First-principles data

cluster of 2 Mo atoms on the bare GaAs(110) surface, lowest energy found, reactions with the surface allowed | HSE06+D3(BJ)//r2SCAN+rVV10 (remark: the same calculation in r2SCAN+rVV10 missed its lab check; it reacts with the surface, and a lower structure may well be missing; the program warned about an electronic state) | E_b = [n E_adatom/slab − E_cluster/slab − (n − 1) E_slab]/n: 0.58 eV | E_b = (E_slab + n E_atom − E_cluster/slab)/n: 3.50 eV
a 5-atom Ir cluster on α-cristobalite SiO2(101) with 4.9 NH2 per nm², lowest form found, unreacted with the surface | r2SCAN+rVV10 (remark: this method missed its lab check; may include a change of the surface itself; rests on an intact structure that is metastable against reacting with the surface; the surface is metastable, as it has a lower form) | E_b = [n E_adatom/slab − E_cluster/slab − (n − 1) E_slab]/n: 1.28 eV | detachment energy of one atom to an isolated adatom: 1.94 eV | E_f/atom, referenced to the bulk metal: 3.26 eV | E_b = (E_slab + n E_atom − E_cluster/slab)/n: 4.32 eV | energy to split into supported clusters of 3 and 2 atoms: 2.97 eV
3-atom rhodium cluster on the (110) surface of tantalum, minimum-energy configuration found, non-reacted with the surface | DFT (PBEsol) (remark: the same calculation in r2SCAN+rVV10 missed its lab check) | E_b = [n E_adatom/slab − E_cluster/slab − (n − 1) E_slab]/n: -0.02 eV | detachment energy of one atom to an isolated adatom: 0.06 eV | E_f/atom, referenced to the bulk metal: -0.72 eV | E_b = (E_slab + n E_atom − E_cluster/slab)/n: 7.39 eV
a 5-atom Ti cluster on Cu(100), lowest form found, unreacted with the surface | RPBE (remark: the same calculation in r2SCAN+rVV10 missed its lab check) | E_b = [n E_adatom/slab − E_cluster/slab − (n − 1) E_slab]/n: 0.81 eV | detachment energy of one atom to an isolated adatom: 0.86 eV | E_f/atom, referenced to the bulk metal: 0.93 eV | E_b = (E_slab + n E_atom − E_cluster/slab)/n: 3.89 eV | energy to split into supported clusters of 3 and 2 atoms: 1.09 eV
3-atom Ru cluster on Ru(0001), with a full layer of H in fcc hollows, lowest energy found, reactions with the surface allowed | RPBE (remark: the same calculation in r2SCAN+rVV10 missed its lab check; it reacts with the surface, and a lower structure may well be missing) | E_b = [n E_adatom/slab − E_cluster/slab − (n − 1) E_slab]/n: 1.26 eV | E_f/atom, referenced to the bulk metal: 1.37 eV | E_b = (E_slab + n E_atom − E_cluster/slab)/n: 4.61 eV
Ti cluster of 2 atoms on the Si(111) surface, each top Si site bearing a single CH3, minimum-energy configuration found, non-reacted with the surface | HSE06+D3(BJ)//r2SCAN+rVV10 (remark: the same calculation in r2SCAN+rVV10 missed its lab check; an atom lies within the surface; may include a change of the surface itself; rests on an intact structure that is metastable against reacting with the surface; the program warned about an electronic state; the flat form isn't level) | E_b = [n E_adatom/slab − E_cluster/slab − (n − 1) E_slab]/n: -0.57 eV | detachment energy of one atom to an isolated adatom: -1.14 eV
W_n cluster (n = 3) on a clean wurtzite ZnO(10-10) slab, minimum-energy configuration found, non-reacted with the surface | DFT (PBEsol) (remark: the same calculation in r2SCAN+rVV10 missed its lab check; rests on an intact structure that is metastable against reacting with the surface) | E_b = [n E_adatom/slab − E_cluster/slab − (n − 1) E_slab]/n: 2.82 eV | detachment energy of one atom to an isolated adatom: 3.98 eV | E_f/atom, referenced to the bulk metal: 3.46 eV | E_b = (E_slab + n E_atom − E_cluster/slab)/n: 5.69 eV
a 3-atom W cluster on TiN(111), with a full layer of O in the places of the next N, lowest form found, unreacted with the surface | DFT (PBEsol) (remark: the same calculation in r2SCAN+rVV10 missed its lab check; rests on an intact structure that is metastable against reacting with the surface; an idealized termination) | E_b = [n E_adatom/slab − E_cluster/slab − (n − 1) E_slab]/n: 0.45 eV | detachment energy of one atom to an isolated adatom: 1.81 eV | E_f/atom, referenced to the bulk metal: 3.65 eV | E_b = (E_slab + n E_atom − E_cluster/slab)/n: 5.49 eV